Relaxed structures from a DFT study of interstitial Pd in Ge4Se3S (P-1)

They can include metastable forms and reference structures, such as a clean host or a free molecule. Learned potentials proposed many of the starting structures, and made any amorphous part.

A periodic cell (Ge32PdS8Se24, charge +4), relaxed in HSE06:
65
Lattice="-11.7588 0.0165 -0.0215 3.5389 -2.9523 -10.8487 -3.7098 -11.5476 0.0072" pbc="T T T"
Ge -4.873 -4.532 -10.231
Ge -6.98 -7.719 -9.666
Ge -11.774 -13.45 -9.462
Ge -3.478 -10.518 -9.484
Ge -1.071 -7.701 -9.469
Se -7.246 -5.147 -9.517
Ge 1.354 -4.847 -9.454
Ge -6.05 -13.46 -9.431
Ge -9.311 -10.758 -9.365
Se -1.144 -5.17 -9.278
Se -2.511 -13.854 -9.248
Se -0.083 -10.965 -9.204
Se -6.003 -10.895 -9.233
Se -9.441 -8.191 -9.248
Se -3.559 -7.993 -9.21
Se -8.549 -13.893 -8.91
S -3.957 -5.132 -7.287
S -3.042 -10.934 -7.123
Se -6.514 -7.846 -7.133
S -9.972 -5.233 -7.1
Se -0.665 -8.014 -6.984
Ge -7.614 -4.848 -7.044
Se -1.78 -2.219 -7.009
S -8.72 -10.813 -6.871
Se -7.729 -2.301 -6.914
Ge -2.992 -13.324 -6.798
Ge -6.329 -10.368 -6.754
Ge -1.656 -4.764 -6.784
Ge -0.677 -10.551 -6.744
Ge -9.898 -7.634 -6.743
Ge -4.034 -7.475 -6.697
Pd -5.384 -3.332 -6.626
Ge -8.555 -12.726 -5.632
Ge -8.938 -1.408 -4.566
Ge -4.363 -9.695 -4.179
Ge -1.991 -7.005 -4.179
Ge -7.95 -6.832 -4.167
Ge -11.278 -4.056 -4.243
Ge -5.164 -4.089 -4.245
Ge -10.274 -9.493 -4.123
Se -4.308 -12.291 -3.873
Se -10.231 -12.117 -3.892
Se -11.226 -6.577 -3.867
Se -5.331 -6.486 -3.937
S -8.873 -3.711 -3.936
Ge -2.941 -1.277 -3.912
S -1.986 -9.411 -3.798
S -7.878 -9.22 -3.808
S -2.91 -3.597 -3.755
Se -5.929 -3.567 -1.955
Se -4.908 -9.309 -1.697
Se -2.4 -6.524 -1.657
Se -11.755 -3.648 -1.714
Se -9.449 -0.678 -1.721
Se -3.553 -0.628 -1.656
Se -10.785 -9.382 -1.627
Se -8.318 -6.442 -1.649
Ge -8.455 -3.92 -1.577
Ge -13.322 -9.678 -1.451
Ge -7.42 -9.552 -1.457
Ge -4.904 -6.794 -1.359
Ge -6.016 -1.093 -1.421
Ge -10.829 -6.841 -1.339
Ge -2.468 -4.042 -1.279
Ge -0.152 -1.163 -1.271

A periodic cell (Ge32PdS8Se24, charge +3, net moment 1 μB), relaxed in HSE06:
65
Lattice="-11.7588 0.0165 -0.0215 3.5389 -2.9523 -10.8487 -3.7098 -11.5476 0.0072" pbc="T T T"
Ge -4.856 -4.535 -10.097
Ge -6.968 -7.688 -9.615
Ge -11.79 -13.459 -9.47
Ge -6.027 -13.458 -9.453
Ge -3.479 -10.551 -9.522
Ge -1.082 -7.716 -9.518
Ge 1.333 -4.855 -9.492
Ge -9.301 -10.74 -9.36
Se -7.222 -5.13 -9.378
Se -2.535 -13.857 -9.274
Se -3.568 -8.034 -9.253
Se -1.177 -5.182 -9.346
Se -0.071 -10.964 -9.208
Se -5.997 -10.904 -9.247
Se -9.434 -8.171 -9.244
Se -8.501 -13.846 -8.877
S -4.005 -5.184 -7.36
S -3.026 -10.945 -7.155
Se -6.503 -7.921 -7.105
S -10.077 -5.212 -7.136
Se -0.683 -8.027 -7.023
Se -1.767 -2.247 -7.027
Ge -7.694 -4.841 -6.866
Ge -1.69 -4.809 -6.861
Se -7.734 -2.302 -6.942
Ge -2.986 -13.341 -6.836
S -8.709 -10.785 -6.849
Ge -0.668 -10.558 -6.762
Ge -6.297 -10.419 -6.758
Ge -9.936 -7.588 -6.76
Ge -4.026 -7.512 -6.749
Pd -5.229 -3.27 -6.574
Ge -8.604 -12.674 -5.575
Ge -8.969 -1.433 -4.696
Ge -5.105 -4.075 -4.251
Ge -4.359 -9.71 -4.17
Ge -1.992 -7.013 -4.186
Ge -7.933 -6.842 -4.194
Ge -11.321 -4.045 -4.227
Ge -10.274 -9.485 -4.134
S -8.915 -3.715 -3.962
Se -10.27 -12.097 -3.866
Se -5.319 -6.478 -3.944
Ge -2.939 -1.256 -3.912
Se -4.299 -12.285 -3.833
S -1.988 -9.411 -3.784
S -7.877 -9.232 -3.81
Se -11.234 -6.565 -3.85
S -2.872 -3.577 -3.72
Se -5.924 -3.556 -1.976
Se -4.915 -9.3 -1.699
Se -2.399 -6.526 -1.664
Se -8.32 -6.424 -1.678
Se -11.726 -3.645 -1.688
Se -9.428 -0.683 -1.692
Se -3.569 -0.612 -1.652
Se -10.784 -9.371 -1.635
Ge -8.459 -3.895 -1.6
Ge -7.432 -9.548 -1.458
Ge -13.318 -9.706 -1.438
Ge -4.905 -6.785 -1.367
Ge -6.022 -1.092 -1.395
Ge -10.826 -6.837 -1.324
Ge -2.434 -4.047 -1.245
Ge -0.105 -1.162 -1.216

A periodic cell (Ge32PdS8Se24, charge +2), relaxed in DD-RSH-CAM:
65
Lattice="-11.7588 0.0165 -0.0215 3.5389 -2.9523 -10.8487 -3.7098 -11.5476 0.0072" pbc="T T T"
Ge -5.904 -13.425 -9.609
Ge -4.631 -4.754 -9.569
Ge -11.7 -13.477 -9.547
Ge -3.412 -10.608 -9.456
Ge -6.899 -7.677 -9.525
Ge -1.059 -7.717 -9.504
Ge -9.234 -10.588 -9.429
Ge 1.365 -4.812 -9.426
Se -8.413 -13.746 -9.293
Se -7.12 -5.154 -9.265
Se -2.462 -13.823 -9.242
Se -0.008 -10.969 -9.239
Se -5.927 -10.917 -9.201
Se -9.381 -8.04 -9.238
Se -1.206 -5.163 -9.215
Se -3.545 -8.068 -9.148
S -2.91 -10.983 -7.089
S -8.891 -10.909 -7.064
S -9.984 -5.169 -7.098
S -4.314 -4.715 -7.14
Se -0.56 -8.08 -7.041
Se -6.458 -8.049 -6.975
Ge -1.964 -4.618 -6.956
Se -7.612 -2.242 -7.034
Se -1.711 -2.199 -7.044
Ge -12.264 -10.588 -6.781
Ge -9.846 -7.581 -6.773
Ge -7.586 -4.777 -6.756
Ge 0.851 -1.846 -6.756
Ge -6.539 -10.586 -6.687
Ge -5.083 -1.824 -6.736
Ge -3.946 -8.091 -6.64
Pd -3.317 -5.983 -5.418
Ge -7.789 -7.042 -4.337
Ge -10.159 -9.795 -4.194
Ge -8.978 -1.189 -4.217
Ge -6.869 -12.634 -4.097
Ge -4.341 -9.704 -4.073
Ge 0.393 -3.956 -4.145
Ge -5.522 -3.873 -4.045
Se -10.16 -12.332 -3.851
Se -4.312 -12.22 -3.841
S -7.763 -9.425 -3.83
Ge -1.873 -7.015 -3.81
Se -11.242 -6.525 -3.835
Se -5.29 -6.446 -3.768
S -8.989 -3.59 -3.849
S -1.937 -9.316 -3.725
S -3.139 -3.493 -3.723
Se -8.258 -6.492 -1.774
Se -10.674 -9.402 -1.671
Se -11.884 -3.55 -1.687
Se -9.421 -0.701 -1.692
Se -4.867 -9.374 -1.613
Se -6.045 -3.587 -1.583
Se -3.579 -0.672 -1.595
Se -2.428 -6.424 -1.503
Ge -8.558 -3.979 -1.475
Ge -7.413 -9.681 -1.422
Ge -2.627 -3.835 -1.374
Ge -13.186 -9.741 -1.324
Ge -10.714 -6.891 -1.305
Ge -6.094 -1.038 -1.337
Ge -0.171 -1.038 -1.333
Ge -4.92 -6.877 -1.222

A periodic cell (Ge32PdS8Se24, charge +1, net moment 1 μB), relaxed in DD-RSH-CAM:
65
Lattice="-11.7588 0.0165 -0.0215 3.5389 -2.9523 -10.8487 -3.7098 -11.5476 0.0072" pbc="T T T"
Pd 0.17 -8.715 -10.595
Ge -11.74 -13.482 -9.563
Ge -5.867 -13.42 -9.557
Ge -6.943 -7.633 -9.58
Ge -4.551 -4.762 -9.47
Ge -9.22 -10.626 -9.37
Ge -3.376 -10.566 -9.424
Ge 1.361 -4.856 -9.398
Se -2.484 -13.867 -9.203
Se -8.37 -13.778 -9.234
Se -5.894 -10.891 -9.224
Ge -1.291 -7.503 -9.188
Se -7.07 -5.112 -9.243
Se 0.01 -10.958 -9.095
Se -9.407 -8.083 -9.128
Se -3.651 -8.02 -9.122
Se -1.211 -5.076 -9.119
S -2.959 -10.975 -7.051
S -9.935 -5.15 -7.051
S -4.158 -5.086 -7.051
Se -7.604 -2.212 -7.06
S -8.785 -10.956 -7.024
Se -6.59 -7.976 -7.04
Se -1.764 -2.164 -7.023
Se -0.615 -8.029 -6.849
Ge -6.42 -10.525 -6.713
Ge -7.548 -4.744 -6.732
Ge -5.07 -1.816 -6.721
Ge 0.781 -1.831 -6.695
Ge -12.365 -10.607 -6.625
Ge -9.81 -7.525 -6.607
Ge -4.146 -7.464 -6.572
Ge -1.809 -4.664 -6.617
Ge -1.851 -7.106 -4.515
Ge -11.315 -3.962 -4.151
Ge -5.496 -3.913 -4.172
Ge -3.135 -1.134 -4.162
Ge -4.319 -9.785 -4.139
Ge -10.22 -9.711 -4.104
Ge -7.939 -6.907 -4.12
Ge -9.015 -1.134 -4.135
Se -10.198 -12.254 -3.85
S -1.919 -9.463 -3.863
Se -11.166 -6.508 -3.89
Se -5.408 -6.476 -3.945
S -3.111 -3.538 -3.86
Se -4.309 -12.319 -3.831
S -7.843 -9.314 -3.778
S -8.952 -3.543 -3.819
Se -2.362 -6.545 -1.919
Se -6.014 -3.558 -1.682
Se -3.564 -0.69 -1.658
Se -10.756 -9.35 -1.626
Se -4.842 -9.384 -1.642
Se -8.327 -6.429 -1.628
Se -11.848 -3.598 -1.648
Se -9.444 -0.673 -1.641
Ge -13.291 -9.659 -1.472
Ge -4.928 -6.856 -1.474
Ge -2.592 -4.013 -1.526
Ge -7.38 -9.703 -1.415
Ge -10.849 -6.819 -1.352
Ge -8.517 -3.892 -1.449
Ge -6.071 -1.041 -1.365
Ge -0.183 -1.071 -1.325

A periodic cell (Ge32PdS8Se24), relaxed in DD-RSH-CAM:
65
Lattice="-11.7588 0.0165 -0.0215 3.5389 -2.9523 -10.8487 -3.7098 -11.5476 0.0072" pbc="T T T"
Ge -11.751 -13.425 -9.516
Ge -5.885 -13.416 -9.545
Ge -3.512 -10.513 -9.454
Ge -6.903 -7.72 -9.51
Ge -1.055 -7.665 -9.545
Ge -9.36 -10.608 -9.411
Se -3.582 -7.939 -9.357
Ge -4.459 -4.801 -9.403
Ge 1.374 -4.794 -9.439
Se -6.071 -10.888 -9.339
Se -8.368 -13.792 -9.249
Se -2.48 -13.802 -9.168
Se -9.421 -8.05 -9.246
Se -6.99 -5.182 -9.249
Se -1.135 -5.137 -9.211
Se -0.173 -10.935 -9.139
S -8.902 -10.932 -7.083
S -3.586 -10.448 -7.107
S -9.896 -5.163 -7.101
S -4.088 -5.132 -7.07
Se -6.436 -8.063 -7.011
Se -0.617 -8.044 -7.024
Se -7.575 -2.274 -7.037
Se -1.714 -2.215 -7.024
Ge -8.778 -13.305 -6.765
Ge -6.249 -10.608 -6.795
Ge -3.897 -7.725 -6.812
Ge -9.87 -7.566 -6.767
Ge -7.501 -4.802 -6.774
Ge -11.972 -10.54 -6.653
Ge -1.759 -4.756 -6.726
Ge 0.832 -2.172 -6.655
Pd -2.265 -11.554 -5.585
Ge -10.194 -9.734 -4.2
Ge -7.857 -6.968 -4.217
Ge -2.062 -6.906 -4.154
Ge -5.388 -3.999 -4.204
Ge -3.099 -1.193 -4.211
Ge 0.402 -3.949 -4.114
Ge -4.47 -9.685 -4.021
Ge -8.893 -1.194 -4.017
Se -10.163 -12.278 -3.855
Se -11.284 -6.472 -3.88
S -7.825 -9.356 -3.797
S -2.065 -9.324 -3.757
Se -5.35 -6.53 -3.828
S -3.018 -3.598 -3.817
S -8.957 -3.533 -3.809
Se -4.322 -12.241 -3.749
Se -10.795 -9.342 -1.71
Se -8.353 -6.458 -1.71
Se -5.941 -3.601 -1.7
Se -3.544 -0.693 -1.674
Se -2.477 -6.449 -1.62
Se -11.851 -3.572 -1.635
Se -9.422 -0.653 -1.627
Se -4.942 -9.335 -1.546
Ge -7.467 -9.708 -1.41
Ge -13.296 -9.641 -1.422
Ge -10.86 -6.816 -1.374
Ge -8.453 -3.943 -1.405
Ge -2.622 -3.92 -1.421
Ge -4.985 -6.786 -1.301
Ge -6.015 -1.092 -1.308
Ge -0.165 -1.077 -1.25

A periodic cell (Ge32PdS8Se24, charge +4), relaxed in DD-RSH-CAM with forces of up to 0.12 eV/Å left:
65
Lattice="-11.7588 0.0165 -0.0215 3.5389 -2.9523 -10.8487 -3.7098 -11.5476 0.0072" pbc="T T T"
Ge -4.868 -4.536 -10.249
Ge -6.982 -7.712 -9.68
Ge -11.781 -13.451 -9.463
Ge -3.477 -10.528 -9.489
Ge -1.072 -7.694 -9.477
Se -7.24 -5.144 -9.508
Ge 1.358 -4.856 -9.452
Ge -6.045 -13.453 -9.447
Ge -9.31 -10.764 -9.373
Se -2.522 -13.859 -9.256
Se -1.144 -5.162 -9.278
Se -0.088 -10.959 -9.21
Se -6 -10.89 -9.241
Se -9.442 -8.192 -9.249
Se -3.556 -8.006 -9.209
Se -8.534 -13.891 -8.932
S -3.947 -5.154 -7.285
S -3.036 -10.934 -7.121
Se -6.514 -7.857 -7.135
S -9.996 -5.23 -7.098
Se -0.677 -8.023 -6.985
Ge -7.621 -4.858 -7.016
Se -1.786 -2.227 -7.012
S -8.726 -10.787 -6.884
Se -7.737 -2.304 -6.924
Ge -2.992 -13.327 -6.79
Ge -1.657 -4.774 -6.766
Ge -0.67 -10.56 -6.733
Ge -6.334 -10.372 -6.747
Ge -9.908 -7.624 -6.737
Ge -4.032 -7.481 -6.683
Pd -5.368 -3.338 -6.652
Ge -8.561 -12.722 -5.661
Ge -8.928 -1.403 -4.575
Ge -11.272 -4.05 -4.26
Ge -5.166 -4.067 -4.254
Ge -4.358 -9.702 -4.194
Ge -1.987 -6.999 -4.191
Ge -7.946 -6.84 -4.173
Ge -10.278 -9.495 -4.124
Se -4.306 -12.296 -3.87
Se -10.215 -12.114 -3.875
Se -11.217 -6.573 -3.868
Se -5.326 -6.475 -3.937
S -8.864 -3.715 -3.937
Ge -2.949 -1.265 -3.912
S -1.984 -9.402 -3.8
S -7.878 -9.228 -3.805
S -2.904 -3.591 -3.75
Se -5.928 -3.566 -1.939
Se -4.908 -9.316 -1.699
Se -2.412 -6.531 -1.659
Se -11.758 -3.644 -1.715
Se -9.445 -0.671 -1.72
Se -10.783 -9.386 -1.616
Se -8.324 -6.442 -1.647
Ge -8.456 -3.912 -1.569
Se -3.547 -0.629 -1.634
Ge -13.323 -9.673 -1.446
Ge -7.424 -9.552 -1.445
Ge -6.016 -1.09 -1.392
Ge -10.836 -6.841 -1.327
Ge -4.916 -6.796 -1.35
Ge -2.472 -4.04 -1.277
Ge -0.148 -1.158 -1.264

A periodic cell (Ge32PdS8Se24, charge +3, net moment 1 μB), relaxed in DD-RSH-CAM:
65
Lattice="-11.7588 0.0165 -0.0215 3.5389 -2.9523 -10.8487 -3.7098 -11.5476 0.0072" pbc="T T T"
Ge -4.838 -4.548 -10.077
Ge -6.984 -7.665 -9.606
Ge -11.839 -13.455 -9.479
Ge -6.022 -13.468 -9.479
Ge -3.479 -10.575 -9.545
Ge -1.093 -7.738 -9.547
Ge 1.325 -4.853 -9.491
Ge -9.31 -10.74 -9.352
Se -1.187 -5.204 -9.384
Se -2.579 -13.853 -9.301
Se -5.998 -10.918 -9.265
Se -3.577 -8.064 -9.295
Se -7.218 -5.121 -9.329
Se -0.089 -10.953 -9.229
Se -9.454 -8.15 -9.24
Se -8.471 -13.85 -8.882
S -4.004 -5.242 -7.403
S -3.041 -10.965 -7.16
Se -6.508 -7.938 -7.089
S -10.118 -5.19 -7.135
Se -0.712 -8.027 -7.033
Se -7.752 -2.263 -6.982
Se -1.766 -2.26 -7.03
Ge -1.694 -4.843 -6.88
Ge -2.997 -13.364 -6.844
S -8.735 -10.772 -6.847
Ge -0.686 -10.567 -6.773
Ge -6.318 -10.434 -6.763
Ge -4.026 -7.544 -6.762
Ge -7.731 -4.8 -6.789
Ge -9.963 -7.561 -6.739
Pd -5.063 -3.284 -6.546
Ge -8.651 -12.675 -5.568
Ge -9.011 -1.442 -4.839
Ge -4.342 -9.733 -4.185
Ge -1.986 -7.022 -4.199
Ge -7.917 -6.835 -4.2
Ge -5.049 -4.063 -4.237
Ge 0.424 -4.054 -4.189
Ge -10.277 -9.486 -4.123
S -8.926 -3.716 -4.005
Se -10.307 -12.087 -3.86
Se -11.228 -6.564 -3.859
Se -5.298 -6.475 -3.946
Ge -2.941 -1.231 -3.91
Se -4.283 -12.288 -3.806
S -1.971 -9.418 -3.778
S -7.872 -9.231 -3.812
S -2.837 -3.56 -3.671
Se -5.919 -3.547 -1.968
Se -4.908 -9.309 -1.706
Se -2.384 -6.52 -1.664
Se -8.308 -6.41 -1.671
Se -9.422 -0.674 -1.654
Se -10.762 -9.366 -1.608
Ge -8.462 -3.866 -1.633
Se -11.693 -3.647 -1.647
Se -3.567 -0.589 -1.625
Ge -7.436 -9.539 -1.459
Ge -13.306 -9.7 -1.417
Ge -4.892 -6.792 -1.374
Ge -6.019 -1.077 -1.373
Ge -10.812 -6.825 -1.312
Ge -2.405 -4.043 -1.198
Ge -0.087 -1.154 -1.168

A periodic cell (Ge32PdS8Se24), relaxed in HSE06:
65
Lattice="-11.7588 0.0165 -0.0215 3.5389 -2.9523 -10.8487 -3.7098 -11.5476 0.0072" pbc="T T T"
Ge -11.737 -13.465 -9.555
Ge -7.001 -7.611 -9.552
Ge -1.094 -7.644 -9.583
Ge -5.866 -13.442 -9.487
Ge -9.27 -10.549 -9.452
Ge -4.565 -4.764 -9.462
Ge -3.44 -10.601 -9.435
Ge 1.359 -4.797 -9.43
Se -0.033 -10.94 -9.289
Se -8.369 -13.801 -9.159
Se -2.485 -13.817 -9.219
Se -5.94 -10.919 -9.154
Se -9.47 -8.018 -9.192
Se -3.592 -8.048 -9.24
Se -7.073 -5.104 -9.174
Se -1.166 -5.135 -9.233
S -8.883 -10.892 -7.076
S -2.904 -10.937 -7.085
Se -0.639 -8.03 -7.083
S -4.057 -5.177 -7.069
S -9.989 -5.11 -7.067
Se -6.548 -7.977 -7.013
Se -7.659 -2.181 -7.048
Se -1.727 -2.237 -6.998
Ge -4.114 -7.514 -6.858
Ge -12.256 -10.568 -6.844
Ge -2.907 -13.358 -6.699
Ge -8.866 -13.284 -6.668
Ge -6.515 -10.522 -6.671
Ge -9.91 -7.512 -6.673
Ge -1.657 -4.775 -6.745
Ge -7.619 -4.711 -6.68
Pd -2.699 -8.713 -5.262
Ge -4.747 -9.706 -4.204
Ge -2.091 -6.553 -4.195
Ge -10.473 -9.645 -4.061
Ge -7.947 -6.952 -4.09
Ge -11.268 -3.949 -4.141
Ge -5.517 -3.903 -4.092
Ge -3.148 -1.144 -4.095
Ge -12.824 -12.537 -4.045
Se -10.291 -12.189 -3.849
Se -4.357 -12.224 -3.815
S -13.14 -9.802 -3.762
S -7.82 -9.322 -3.772
Se -11.307 -6.489 -3.842
Se -5.446 -6.427 -3.83
S -8.94 -3.585 -3.788
S -3.123 -3.548 -3.764
Se -4.794 -9.336 -1.705
Se -2.485 -6.466 -1.685
Se -11.871 -3.561 -1.663
Se -8.355 -6.454 -1.619
Se -6.018 -3.522 -1.626
Se -3.595 -0.646 -1.631
Ge -7.362 -9.64 -1.452
Se -10.66 -9.363 -1.529
Ge -8.546 -3.903 -1.465
Se -9.438 -0.761 -1.52
Ge -13.217 -9.738 -1.419
Ge -4.971 -6.834 -1.359
Ge -2.621 -3.929 -1.416
Ge -6.109 -0.987 -1.37
Ge -10.835 -6.838 -1.329
Ge -0.203 -1.054 -1.317

A periodic cell (Ge32PdS8Se24), relaxed in DD-RSH-CAM:
65
Lattice="-11.7588 0.0165 -0.0215 3.5389 -2.9523 -10.8487 -3.7098 -11.5476 0.0072" pbc="T T T"
Ge -11.738 -13.467 -9.567
Ge -7.003 -7.61 -9.565
Ge -1.093 -7.645 -9.598
Ge -5.869 -13.441 -9.495
Ge -9.266 -10.552 -9.458
Ge -4.564 -4.764 -9.471
Ge -3.436 -10.608 -9.443
Ge 1.362 -4.802 -9.433
Se -0.034 -10.939 -9.294
Se -8.375 -13.799 -9.159
Se -2.488 -13.82 -9.225
Se -5.941 -10.916 -9.154
Se -3.594 -8.05 -9.243
Se -9.474 -8.018 -9.196
Se -7.076 -5.1 -9.175
Se -1.168 -5.134 -9.236
S -8.886 -10.888 -7.072
S -2.904 -10.941 -7.088
Se -0.641 -8.026 -7.089
S -4.058 -5.171 -7.069
S -9.991 -5.107 -7.062
Se -6.555 -7.975 -7.013
Se -7.665 -2.178 -7.048
Se -1.73 -2.234 -6.995
Ge -4.116 -7.51 -6.852
Ge -12.258 -10.566 -6.84
Ge -2.904 -13.357 -6.693
Ge -8.869 -13.279 -6.656
Ge -6.519 -10.521 -6.661
Ge -9.911 -7.511 -6.664
Ge -1.659 -4.774 -6.738
Ge -7.621 -4.711 -6.669
Pd -2.703 -8.71 -5.249
Ge -4.752 -9.712 -4.206
Ge -2.086 -6.549 -4.194
Ge -11.264 -3.946 -4.152
Ge -12.827 -12.532 -4.051
Ge -10.478 -9.644 -4.069
Ge -7.946 -6.956 -4.102
Ge -5.517 -3.904 -4.103
Ge -3.149 -1.15 -4.107
Se -10.289 -12.19 -3.851
Se -4.354 -12.227 -3.815
S -13.138 -9.803 -3.756
S -7.82 -9.327 -3.777
Se -11.302 -6.491 -3.842
Se -5.442 -6.432 -3.833
S -8.936 -3.581 -3.794
S -3.121 -3.553 -3.769
Se -4.793 -9.34 -1.701
Se -2.481 -6.465 -1.678
Se -11.868 -3.562 -1.663
Se -8.348 -6.454 -1.621
Se -6.015 -3.523 -1.625
Se -3.591 -0.649 -1.632
Se -10.652 -9.365 -1.525
Ge -8.548 -3.901 -1.463
Se -9.432 -0.765 -1.515
Ge -13.213 -9.739 -1.409
Ge -7.366 -9.64 -1.448
Ge -2.622 -3.925 -1.409
Ge -6.108 -0.986 -1.361
Ge -10.831 -6.837 -1.315
Ge -4.971 -6.833 -1.348
Ge -0.202 -1.054 -1.302

A periodic cell (Ge32PdS8Se24), relaxed in r2SCAN+rVV10:
65
Lattice="-11.7588 0.0165 -0.0215 3.5389 -2.9523 -10.8487 -3.7098 -11.5476 0.0072" pbc="T T T"
Ge -11.736 -13.473 -9.559
Ge -1.086 -7.65 -9.591
Ge -6.996 -7.623 -9.558
Ge -5.854 -13.449 -9.482
Ge -4.556 -4.768 -9.462
Ge -9.252 -10.552 -9.445
Ge -3.428 -10.61 -9.434
Ge 1.367 -4.804 -9.423
Se -0.02 -10.942 -9.299
Se -3.588 -8.052 -9.253
Se -8.361 -13.802 -9.157
Se -2.483 -13.82 -9.221
Se -5.922 -10.922 -9.152
Se -9.467 -8.02 -9.197
Se -7.065 -5.114 -9.174
Se -1.161 -5.144 -9.231
S -8.886 -10.899 -7.055
S -2.901 -10.935 -7.069
Se -0.636 -8.045 -7.081
S -4.057 -5.171 -7.054
Se -6.552 -7.985 -7.009
S -9.989 -5.112 -7.049
Se -7.651 -2.188 -7.04
Se -1.72 -2.248 -6.984
Ge -4.117 -7.516 -6.866
Ge -12.243 -10.582 -6.847
Ge -8.853 -13.296 -6.652
Ge -6.508 -10.524 -6.656
Ge -9.905 -7.52 -6.661
Ge -1.651 -4.788 -6.727
Ge -7.611 -4.716 -6.67
Ge 0.81 -1.82 -6.695
Pd -2.709 -8.707 -5.266
Ge -4.75 -9.699 -4.226
Ge -2.105 -6.548 -4.211
Ge -12.831 -12.533 -4.052
Ge -10.474 -9.638 -4.07
Ge -7.955 -6.937 -4.094
Ge -11.268 -3.948 -4.143
Ge -5.522 -3.895 -4.104
Ge -3.152 -1.125 -4.1
Se -10.295 -12.181 -3.854
Se -4.356 -12.213 -3.824
S -13.144 -9.806 -3.767
S -7.829 -9.313 -3.781
Se -11.319 -6.487 -3.85
Se -5.451 -6.419 -3.84
S -8.934 -3.583 -3.805
S -3.123 -3.531 -3.779
Se -4.794 -9.324 -1.715
Se -2.491 -6.468 -1.687
Se -11.887 -3.558 -1.659
Se -8.367 -6.455 -1.612
Se -6.028 -3.517 -1.628
Se -3.6 -0.646 -1.623
Ge -7.364 -9.637 -1.455
Se -10.664 -9.356 -1.526
Ge -8.557 -3.901 -1.472
Se -9.443 -0.761 -1.517
Ge -13.224 -9.732 -1.415
Ge -4.976 -6.822 -1.359
Ge -2.634 -3.927 -1.42
Ge -6.115 -0.981 -1.365
Ge -10.851 -6.83 -1.326
Ge -0.21 -1.046 -1.314

A periodic cell (Ge32PdS8Se24, charge +1, atomic moments summing to 0.7 μB), relaxed in r2SCAN+rVV10:
65
Lattice="-11.7588 0.0165 -0.0215 3.5389 -2.9523 -10.8487 -3.7098 -11.5476 0.0072" pbc="T T T"
Ge -5.867 -13.444 -9.508
Ge -6.94 -7.668 -9.506
Ge -1.061 -7.656 -9.518
Ge -11.785 -13.416 -9.419
Ge -9.347 -10.556 -9.445
Ge -3.432 -10.601 -9.39
Ge -4.497 -4.817 -9.423
Ge 1.348 -4.711 -9.354
Se -8.392 -13.829 -9.238
Se -5.964 -10.914 -9.24
Se -0.122 -10.896 -9.213
Se -9.445 -8.02 -9.216
Se -3.561 -8.039 -9.232
Se -7.001 -5.151 -9.197
Se -1.16 -5.114 -9.235
Se -2.602 -13.73 -8.91
S -8.883 -10.936 -7.08
S -3.036 -10.811 -6.98
Se -6.519 -8.009 -7.017
Se -0.644 -7.962 -7.011
S -9.895 -5.163 -7.019
S -4.054 -5.162 -7.05
Se -1.837 -2.208 -6.983
Se -7.606 -2.24 -6.934
Ge -6.499 -10.548 -6.764
Ge -8.788 -13.351 -6.75
Ge -0.63 -10.495 -6.713
Ge -9.871 -7.57 -6.717
Ge -3.995 -7.578 -6.743
Ge -7.511 -4.794 -6.704
Ge -1.682 -4.75 -6.729
Ge -3.109 -13.166 -6.31
Ge -11.225 -4.03 -4.252
Ge -8.88 -1.239 -4.299
Ge -3.209 -1.173 -4.256
Ge -10.311 -9.723 -4.151
Ge -4.365 -9.646 -4.235
Ge -2.044 -6.885 -4.15
Ge -7.95 -6.883 -4.142
Ge -5.474 -3.957 -4.139
Se -4.36 -12.234 -3.986
Se -10.145 -12.267 -3.823
S -7.939 -9.298 -3.841
S -2.009 -9.297 -3.796
Se -11.264 -6.528 -3.85
Se -5.417 -6.488 -3.812
S -8.87 -3.619 -3.821
S -3.079 -3.555 -3.824
Se -4.977 -9.315 -1.736
Se -11.813 -3.622 -1.741
Se -9.374 -0.677 -1.742
Se -3.6 -0.616 -1.729
Se -10.835 -9.354 -1.641
Se -8.365 -6.467 -1.626
Se -2.487 -6.397 -1.638
Se -5.953 -3.584 -1.631
Ge 0.021 -1.21 -1.643
Ge -7.506 -9.621 -1.491
Ge -2.618 -3.861 -1.454
Ge -13.349 -9.683 -1.443
Ge -8.468 -3.936 -1.404
Ge -10.87 -6.826 -1.316
Ge -4.987 -6.765 -1.305
Ge -6.075 -1.066 -1.295
Pd -5.137 -11.548 -0.245
